With LDA, we obtain for Mn₂CoGe [P4/mmm] an electronic density of states near the Fermi level (within about 0.2 eV) of 0.830 states/eV per atom, a mean Fermi velocity ⟨vF⟩ of 2.273 10⁵ m/s, a spin polarisation near the Fermi level of -20.11 % and a highest spin moment of any atom of 2.402 μB.
With r2SCAN, we obtain for Ag₂NiAu [P4/mmm] (at a pressure of 4.5 GPa) (remark: doubtful: the average over energy may be far from the value at the Fermi level itself, and can even change the other way) an electronic density of states near the Fermi level (within about 0.2 eV) of 0.563 states/eV per atom.
With PBEsol, we obtain for Cu₃Al₂Sn [Amm2] an electronic density of states near the Fermi level (within about 0.2 eV) of 0.356 states/eV per atom.
With PBEsol, we obtain for LaGa₂ [P6/mmm] (+2% uniaxial deformation along [11̄00], cell otherwise fixed) an electronic density of states near the Fermi level (within about 0.2 eV) of 0.564 states/eV per atom, a mean Fermi velocity ⟨vF⟩ of 4.460 10⁵ m/s, a strain energy of 4.646 meV per atom and an axial stress under uniaxial loading (tensile positive) of 3.182 GPa.
Calculations on MoIr3Co2 [C2/m] with LDA yield an electronic density of states near the Fermi level (within about 0.2 eV) of 1.173 states/eV per atom, a spin polarisation near the Fermi level of -12.66 % and a highest spin moment of any atom of 0.697 μB.
With PBEsol, we obtain for PbZnSe₂ [R3̄m] (at a pressure of 1.5 GPa) an electronic density of states near the Fermi level (within about 0.2 eV) of 0.067 states/eV per atom.
With r2SCAN, we obtain for 2H-niobium disulfide (initialized in the trigonal prismatic 2H configuration) an electronic density of states near the Fermi level (within about 0.2 eV) of 0.892 states/eV per atom.
With rev-vdW-DF2, we obtain for TaIr2 [P6422] an electronic density of states near the Fermi level (within about 0.2 eV) of 0.955 states/eV per atom.
Calculations on Au₈Ag [I4/mmm] with r2SCAN yield an electronic density of states near the Fermi level (within about 0.2 eV) of 0.265 states/eV per atom.
With HSE06, we obtain for CaLa₂Ag₆ [P6/mmm] an electronic density of states near the Fermi level (within about 0.2 eV) of 0.629 states/eV per atom.
Calculations on HfZr4C4P [I4/mmm] with PBEsol yield an electronic density of states near the Fermi level (within about 0.2 eV) of 0.207 states/eV per atom.
Calculations on Sc4Ag2PdAl [R-3m] with AM05 yield an electronic density of states near the Fermi level (within about 0.2 eV) of 0.818 states/eV per atom.
Calculations on Nb₂Pt [I4/mcm] with PBEsol yield an electronic density of states near the Fermi level (within about 0.2 eV) of 0.935 states/eV per atom.
Calculations on Pt₅Ag [P4/mmm] (under biaxial strain of +1.6% in the (100) plane, other dimensions fixed) with HSE06 yield an electronic density of states near the Fermi level (within about 0.2 eV) of 0.920 states/eV per atom, a strain energy of 11.57 meV per atom and an average in-plane stress (tensile positive) of 7.015 GPa.
With BEEF-vdW, we obtain for Sr₄AuCu₃ [Pmm2] an electronic density of states near the Fermi level (within about 0.2 eV) of 0.584 states/eV per atom.
With r2SCAN, we obtain for MnCo₇ [Im3̄m] an electronic density of states near the Fermi level (within about 0.2 eV) of 0.749 states/eV per atom, a spin polarisation near the Fermi level of -63.26 % and a highest spin moment of any atom of 3.485 μB.